First-principles data

Formula & Symmetry & Case & Functional & Remark & Result \\
\hline
rhombohedral ScRhF6 & R-3 & Zn incorporated on the Sc sublattice & r2SCAN with HSE06 band edges & further charges may be stable & zero phonon line (electron capture at charge 0) 2.58 eV; relaxation energy (electron capture at charge 0) 1.01 eV; mean phonon energy (electron capture at charge 0) 72 meV; lower bound on the Huang Rhys factor (electron capture at charge 0) 14.0; classical barrier to nonradiative capture (electron capture at charge 0) 0.61 eV; emission peak if radiative (electron capture at charge 0) 1.57 eV \\
tetragonal Al2SiTe & I-42d & N incorporated on the Te sublattice, at the defect's most favorable μ limit & r2SCAN+rVV10 with HSE06 band edges & - & formation energy with Fermi level in mid gap 3.14 eV \\
Re0.25Co0.75 & P63/mmc & statistically disordered mixed crystal & r²SCAN & - & mean sizes of spin moments in atomic spheres (Re) 0.06 μB; mean sizes of spin moments in atomic spheres (Co) 1.64 μB \\
tetragonal Ag2GaAlTe4(101) & I-4 & Te termination above Al, from the bulk band edges & r2SCAN+rVV10 & - & ionization energy 5.31 eV \\
cubic Sr2NiO4 & Fd-3m & - & r2SCAN+U & - & net magnetic moment 0.57 μB/atom \\
monoclinic Dy(H2PO2)3 & C2/m & - & r2SCAN+rVV10 & - & layer thickness between outermost nuclei 6.73 Å; layer spacing in the crystal 5.84 Å; shortest contact between layers 2.44 Å \\
triclinic Yb2(C2O4)(HPO3)2·4H2O(01-1) & P-1 & H termination above OH & r²SCAN & - & outer atoms move out from slab middle (H) -0.84 Å \\
Mn(OH)Cl & Pnma & (100) surface, ending in OHCl over Mn & r2SCAN+U+rVV10 & - & outer atoms move out from slab middle (O) -0.06 Å; outer atoms move out from slab middle (Cl) 0.12 Å; outer atoms move out from slab middle (H) 0.31 Å \\
monoclinic BiSe2 & C2/m & N incorporated on the Se sublattice, lattice site 4i, frac. coords [0.39, 0, 0.93] & r2SCAN+rVV10 with HSE06 band edges & - & unpaired electrons (charge +1) 2; unpaired electrons (charge 0) 1; unpaired electrons (charge -1) 0.00 \\
hexagonal BaRh & P63/mmc & - & r2SCAN+rVV10 & - & layer thickness between outermost nuclei 3.93 Å; layer strain when freed 1.1 %; layer spacing in the crystal 8.46 Å; shortest contact between layers 5.00 Å \\
monoclinic HfSnF6 & P2/c & - & HSE & - & theoretical layer band gap 6.10 eV \\
orthorhombic Cs4Mg3H10 & Cmce & Tb incorporated on the Mg sublattice, on the 8f position with (x, y, z) = (0, 0.12, 0.84) & r2SCAN with HSE06 band edges & - & zero phonon line (hole capture at charge 0) 2.99 eV; relaxation energy (hole capture at charge 0) 0.65 eV; mean phonon energy (hole capture at charge 0) 95 meV; classical barrier to nonradiative capture (hole capture at charge 0) 2.12 eV; emission peak if radiative (hole capture at charge 0) 2.35 eV; emission width at 300 K (hole capture at charge 0) 0.60 eV \\
monoclinic Ga2O3 & - & Li incorporated on the Ga sublattice complexed with S incorporated on the O sublattice & r²SCAN & Li_Ga–S_O(+4) has rearranged away from the named sites & metastable transition level above valence band (+4/+3) 2.02 eV \\
monoclinic CdSbS2Br(100) & C2/m & Sb termination above S & r²SCAN & - & outer atoms move out from slab middle (Sb) -0.28 Å \\
double perovskite Ba2NiOsO6 & - & - & r²SCAN & - & nearest neighbours (Os–O) 1.93 Å; nearest neighbours (Ni–O) 2.08 Å; nearest neighbours (Ba–O) 2.84 Å \\
B11 TiAu & P4/nmm & (100) surface, ending in TiAu over TiAu & r²SCAN & - & outer atoms move out from slab middle (Ti) -0.17 Å; outer atoms move out from slab middle (Au) 0.00 Å \\